1. ZnCoSe2 (I-42d): HSE06 calculated electronic band gap 3.00 eV